Compound & Space group & Functional & Result \\
\hline
LaMg5Ge2 (lanthanum magnesium germanide) & #71 & DFT (r2SCAN) & incompressibility 54 GPa \\
LiCrV(PO4)2F2 & #1 & hybrid DFT (HSE06) & max abs(m) in Cr atomic spheres 2.42 μ_B; max abs(m) in V atomic spheres 0.79 μ_B \\
RbLa2NbO6 (rubidium lanthanum niobium oxide) & #12 & r2SCAN shifted to the HSE06 gap & RI (long-wavelength limit) 1.97; ion-clamped dielectric constant 3.87; refractive index at a wavelength of 589 nm 2.00; Δn(λ → ∞) 0.017; birefringence (λ = 589 nm) 0.020; reciprocal dispersive power 37 \\
K2Cu2HgCl6 & C2/m & r2SCAN+rVV10 & hole effective mass along [010] 1.1 mₑ; hole effective mass along a direction 13° from [10−1] 3.2 mₑ; hole effective mass along a direction 21° from [101] 12 mₑ \\
FeGeF6 & #2 & r2SCAN+U & formation energy -2.65 eV/atom \\
FrRb2Ag3P2 (francium rubidium silver phosphide) & #166 & r2SCAN+rVV10 & electron DOS mass m_de 0.34 mₑ; N_c at 300 K 4.9e+18 cm^-3; splitting between the lowest and second-lowest conduction bands 0.53 eV; hole effective mass 0.92 mₑ; m*_DOS,h 2.0 mₑ; effective density of states in the valence band at 300 K 7e+19 cm^-3 \\
Li3CrPu3S8 (lithium chromium plutonium sulfide) & #166 & hybrid DFT (HSE06) & computed electronic band gap 0.80 eV \\
Rb3(O2)F2 & #71 & DFT (r2SCAN) & magnetic moment per atom 0.14 μB per atom \\
intermetallic NbCoCuAl & #216 & DFT (r2SCAN) & magnetic moment per atom 0.00 μB per atom \\
Na3BiO(OH)4·2H2O & #2 & r2SCAN+rVV10 & bulk-to-shear modulus ratio 2.18; compressional wave velocity 3.88 km/s; transverse speed of sound 2.07 km/s; Debye sound velocity v_D 2.31 km/s; Θ_D 325 K; minimum phonon thermal conductivity 1.0 W/m-K \\
CaSn5Te6 (calcium tin telluride) & #12 & r2SCAN+rVV10 shifted to the HSE06 gap & computed offset of the absorption onset above the band gap 0.24 eV; direct absorption edge (α = 10 μm⁻¹) 1.08 eV; direct optical absorption coefficient α at λ = 589 nm 100 per μm; theoretical maximum power conversion efficiency of a 0.5 μm thick solar cell from direct absorption 18.0 % \\
C24H30Ho2O18P6 & #2 & r2SCAN+rVV10 & average volume of holmium atoms by Bader partitioning 13.3 Å^3; average volume of hydrogen atoms by Bader partitioning 5.5 Å^3; average volume of carbon atoms by Bader partitioning 10.6 Å^3; average volume of phosphorus atoms by Bader partitioning 3.5 Å^3; average volume of oxygen atoms by Bader partitioning 17.9 Å^3 \\
TlAg6O8(NO3) & #42 & DFT (r2SCAN) & number of 2p electrons per nitrogen atom in filled states 1.8; barycentre of the filled part of the N 2p band referenced to the Fermi energy -9.56 eV; number of 2p electrons per oxygen atom in filled states 4.8; barycentre of the filled part of the O 2p band referenced to the Fermi energy -4.01 eV \\
RbGaMo2O8 (rubidium gallium molybdenum oxide) & #164 & DFT (r2SCAN) & ab-plane hole mass 2.8 mₑ; c-axis hole effective mass 9.4 mₑ \\
intermetallic Fe2IrCu & #65 & DFT (r2SCAN) & Fe-site V_zz -5.61 ×10²¹ V/m²; Fe-site field-gradient asymmetry parameter 0.34; Cu-site V_zz -4.12 ×10²¹ V/m²; Cu-site field-gradient asymmetry parameter 0.20; Cu NQCC (absolute value) 21.9 MHz; frequency of the uppermost Cu NQR line 11.0 MHz \\
Ca4Al6WO16 (calcium aluminum tungsten oxide) & #82 & DFT (r2SCAN) & spin-orbit-corrected cohesive energy E_coh 6.26 eV/atom \\
Mg2PdH4 (magnesium palladium hydride) & #15 & DFT (r2SCAN) & energy above the convex hull 28 meV atom⁻¹; E_coh 2.70 eV/atom; crystallographic density D_x 3.46 g cm⁻³ \\
intermetallic Mg3TiPd12 & #123 & DFT (r2SCAN) & reflectance at 450 nm 57 %; reflectance at 550 nm 61 %; reflectance at 633 nm 64 %; reflectance at 650 nm 64 % \\
La5P4O & #79 & r2SCAN+rVV10 & product of resistivity and electron mean free path along the least favourable axis 46.5 ×10⁻¹⁶ Ω m² \\
intermetallic La2FeAl3 & #194 & DFT (r2SCAN) & Fermi-level DOS projected onto La 5d orbitals (per eV per La atom) 0.78; Fermi-level DOS projected onto La 4f orbitals (per eV per La atom) 0.11; Fermi-level DOS projected onto Fe 3d orbitals (per eV per Fe atom) 0.93; Fermi-level DOS projected onto Al 3p orbitals (per eV per Al atom) 0.27 \\
AgCu3Co4O12 & Im-3 & r2SCAN+U & magnetic moment per atom 0.10 μB per atom \\
RbAs4F13 & #82 & DFT (r2SCAN) & electron DOS mass m_de 4.7 mₑ; N_c at 300 K 2.5e+20 cm^-3; splitting between the lowest and second-lowest conduction bands 0.34 eV; hole effective mass 9.7 mₑ; m*_DOS,h 9.4 mₑ; effective density of states in the valence band at 300 K 7.3e+20 cm^-3 \\
Ba3Au4Al2 & C2/m & DFT (r2SCAN) & interband ε_2 at 3 eV 6.3; interband ε_2 at 5 eV 6.4 \\
intermetallic Hf3IrPd2Al3 & #189 & DFT (r2SCAN) & shortest Ir–Al bond length 2.55 Å; shortest Pd–Al bond length 2.65 Å; shortest Hf–Ir bond length 2.80 Å \\
K3Mn2GeCl9 & P-3m1 & hybrid DFT (HSE06) & max abs(m) in Mn atomic spheres 4.44 μ_B \\
ZrTi12Sn3 & Pmmm & DFT (r2SCAN) & Fermi-level density of states 0.97 per eV per atom \\
Ag6MgF8 (silver magnesium fluoride) & #148 & r2SCAN shifted to the HSE06 gap & real part of the refractive index at 589 nm with the electric field perpendicular to c 1.85; refractive index at 589 nm for light polarized along c 1.91 \\
Mg4CdIn3 & P4/mmm & DFT (r2SCAN) & plasma frequency ω_p 8.73 eV; root-mean-square Fermi velocity 13.3 ×10⁵ m/s; ρλ 9.01 ×10⁻¹⁶ Ω m²; ω_p,min 8.02 eV; ω_p,max 9.06 eV; figure of merit ρλ along the optimal transport axis 8.48 ×10⁻¹⁶ Ω m² \\
Ag2AuSnTe4 (silver gold tin telluride) & #121 & r2SCAN+rVV10 & average partial charge on silver by Bader partitioning 0.11 e; average partial charge on gold by Bader partitioning -0.24 e; average partial charge on tin by Bader partitioning 0.77 e; average partial charge on tellurium by Bader partitioning -0.19 e \\
Fe3TiV2(PO4)6 & #1 & r2SCAN+U & bulk-to-shear modulus ratio 2.98; compressional wave velocity 7.95 km/s; transverse speed of sound 3.83 km/s; Debye sound velocity v_D 4.30 km/s; Θ_D 560 K; minimum phonon thermal conductivity 1.7 W/m-K \\
intermetallic UCoGa5 & #123 & DFT (r2SCAN) & Co-site V_zz -1.68 ×10²¹ V/m²; Co-site field-gradient asymmetry parameter 0.00; Co NQCC (absolute value) 17.1 MHz; frequency of the uppermost Co NQR line 3.66 MHz \\
Sr2UP3 (strontium uranium phosphide) & #12 & r2SCAN+rVV10 & number of 6d electrons per uranium atom in filled states 2.8; number of 5f electrons per uranium atom in filled states 2.7; DOS-weighted average of E − E_VBM over occupied U 5f states -0.39 eV; number of 3p electrons per phosphorus atom in filled states 4.2; DOS-weighted average of E − E_VBM over occupied P 3p states -1.20 eV \\